We ran DFT-r2SCAN on BaGd2PtO5 in P4/mbm and found that its calculated density is 9.31 g/cm^3, its formation energy with respect to competing phases is -16 meV/atom and its E_coh per atom is 6.21 eV per atom.

We ran DFT-r2SCAN on Zr2Fe2Ge2C in C2/m and found that its ΔH_f is -0.53 eV per atom.

When the (2 1 1) face of Nb3Ru5B2 in P4/mbm is calculated with DFT-r2SCAN, the surface energy σ is 3.02 J/m².

We ran DFT-PBEsol on the (331) surface of Ta3Cr3N in Fd-3m (no spin) and found that its surface energy σ is 3.29 J/m².

When Fe5Sn in Cmmm is calculated with DFT-r2SCAN, the volume is 13.2 Å^3/atom.

We ran DFT-r2SCAN on a neutral zinc vacancy (V_Zn) in ErPd3Zn2 in P63/mmc (Zn-rich chemical potentials) and found that its formation energy is 1.49 eV.

When Ti2S3 in C2/m is calculated with DFT-r2SCAN, the mean surface energy of the equilibrium morphology is 0.50 J/m², the proportion of the equilibrium particle surface occupied by the dominant facet type is 50 %, the flatness of the Wulff construction is 1, the elongation of the Wulff shape is 1.03, the sphericity (Wulff construction) is 0.85 and the formation energy ΔE_f for a 5 nm crystallite is -1.542 eV per atom.

We ran r2SCAN+rVV10 on the (1 1 0) face of ScAsS in P4/nmm and found that its surface energy σ is 0.83 J/m².